* HF* → F* + H* on Mo(321): RPBE//rev-vdW-DF2 (remark: not checked against measurements) energy change of the surface reaction, each species adsorbed on its own -2.09 eV
* elementary step RuO₂* → RuO* + O* on C-covered Ru(0001) with 3.9 preadsorbed C atoms per nm², A = 1.02 nm²: r2SCAN+rVV10//rev-vdW-DF2 (remark: this method puts whole depositions too far uphill; the layer rearranges into a higher form than its reference, and a lower one may exist; the search may have missed a lower arrangement of the layer) energy change of the surface reaction, each species adsorbed on its own -0.04 eV
* amorphous HfO₂ with 6.7 OH/nm², reaction O-H* + SiMe2(NMe2)2 → O-SiMe2(NMe2)* + HNMe2 (SiMe2(NMe2)2 = bis(dimethylamino)dimethylsilane), supercell area of 1.19 nm²: HSE06-D3(BJ)//r2SCAN+rVV10 (remark: not checked against measurements; one patch of a glass that a learned potential made) reaction energy from the separated reactants to the adsorbed products -1.41 eV
* model SiOCH: methylated a-SiO₂, 2.8 Si-CH₃ nm⁻², 1.4 OH nm⁻², reaction O-H* + Ru(cymene)(chd) → O-Ru(chd)(cymene·H)* (Ru(cymene)(chd) = (1,3-cyclohexadiene)(p-cymene)ruthenium) at a full inhibitor layer of bis(dimethylamino)dimethylsilane (bound by SiMe2(NMe2)2 + H* → SiC4H12N* + C2H7N; 0.7 per nm²), supercell area of 1.45 nm²: rev-vdW-DF2//r2SCAN+rVV10 (remark: not checked against measurements; one patch of a glass that a learned potential made; the slab may have a lower form) reaction energy from the separated reactants to the adsorbed products 0.36 eV
* the reaction chd* → cyclo[CH2CHCHCHCHCH]* + H* on Al-terminated γ-TiAl(110), chd: 1,3-cyclohexadiene: r2SCAN+rVV10//rev-vdW-DF2 (remark: not checked against measurements; the slab's lower magnetic state isn't used) energy change of the surface reaction, each species adsorbed on its own -0.33 eV
* the reaction CH3OH* → CH3O* + H* on Ni-terminated δ-Ni2Si(100) (axes b < a < c): RPBE//rev-vdW-DF2 (remark: not checked against measurements) energy change of the surface reaction, each species adsorbed on its own -0.08 eV
* decomposition of surface-bound COOH to surface-bound CO₂ and hydrogen adatom on Pt(111): optB88-vdW//rev-vdW-DF2 (remark: not checked against measurements) energy change of the surface reaction, each species adsorbed on its own -0.04 eV
* reaction chain-C6* → 2 CCC* on Si-terminated PtSi(011) (axes b < a < c), chain-C6: a chain of bare carbon atoms: optB88-vdW//rev-vdW-DF2 (remark: not checked against measurements; the surface itself rearranges) energy change of the surface reaction, each species adsorbed on its own 1.31 eV
* surface reaction CC(CF₃)O_ads → CF₃CO_ads + C_ads over Ir(211): rev-vdW-DF2 (remark: not checked against measurements) energy change of the surface reaction, each species adsorbed on its own -0.24 eV
* Si(100)(2×1) with two F atoms per dimer (one on each Si), etch step (*Si)CF3 + F2(g) → *SiF + CF4(g) (F2 breaking the last C-Si back bond; once the site has reacted with 2 F2; C in place of the reacting Si atom), in-plane cell area of 1.18 nm²: r2SCAN+rVV10 (remark: not checked against measurements; may include the relief of strain in an etched pit) ΣE(isolated products) − ΣE(isolated reactants) -6.61 eV
* amorphous Al₂O₃ with 7.2 OH/nm², reaction O-[C4H12NSi]* + WCl5 → O-WCl4* + [C4H12NSi]Cl at a full inhibitor layer of bis(dimethylamino)dimethylsilane (bound by SiMe2(NMe2)2 + H* → SiC4H12N* + C2H7N; 1.8 per nm²), less one molecule per cell,, supercell area of 1.11 nm²: optB88-vdW//r2SCAN+rVV10 (remark: not checked against measurements; one patch of a glass that a learned potential made; other bonds change too; the slab has a lower form) reaction energy from the separated reactants to the adsorbed products -1.31 eV, ΔE_r for non-interacting reactants going to non-interacting products -0.71 eV
* reaction hfac* → CHC(CF3)O* + CF3CO* on Rh(211), hfac: hexafluoroacetylacetonate: RPBE//rev-vdW-DF2 (remark: not checked against measurements) energy change of the surface reaction, each species adsorbed on its own -0.32 eV